formula  case  functional  remark  stable charge with the Fermi level at the VBM of Al0.25Ga0.75N [e]  stable charge with the Fermi level at the CBM of Al0.25Ga0.75N [e]
Al vacancy near the interface of Si3N4 on polar Al0.25Ga0.75N surfaces  1.4 Å into Al0.25Ga0.75N from interface 2, N-polarity (000-1) face of Al0.25Ga0.75N touching Si3N4, 4 bonds to N  HISS  one site in one model; shallow levels aren't counted; includes a wider rearrangement of the stack  3  -3
O on N's site with added H near the interface of Al2O3 on Al0.25Ga0.75N(0001)  3.6 Å inside Al0.25Ga0.75N from interface 1, Al2O3/Al0.25Ga0.75N on the (0001) Ga face  DFT-HSE06  one site in one model; shallow levels aren't counted  2  0.00
N dangling bond backed by three Ga, with the N replaced by S, near the SiO2/polar Al0.25Ga0.75N interfaces  1.1 Å inside Al0.25Ga0.75N from interface 2, SiO2/Al0.25Ga0.75N on the (000-1) N face  HISS  one site in one model; shallow levels aren't counted; the carrier is trapped on other atoms nearby  2  0.00